DFT results

LaIr3Ge2 (P6/mmm) by DFT-r2SCAN => Ir quadrupolar coupling constant CQ (absolute value) 178 MHz, highest Ir NQR frequency 100 MHz